Pt(111) with a quarter monolayer of O adsorbed at fcc hollows in a (2×2) pattern, surface O atom (bonded to 2 Pt, and to Ru of the adsorbate; 0.3 Å above the adsorbate-free surface's top heavy atom) beside the adsorbed product of the step Ru(dmbd)(CO)3 → Ru(dmbd)(CO)2* + CO* (dmbd = 2,3-dimethylbutadiene), surface coverage 0.94 nm⁻² | r2SCAN+rVV10 (remark: the program warned about the relaxation's electronic state; the product may have lower forms) | d_min(O–Pt) 2.02 Å | longest O–Pt bond length 2.03 Å | surface–adsorbate O–Ru bond length 2.10 Å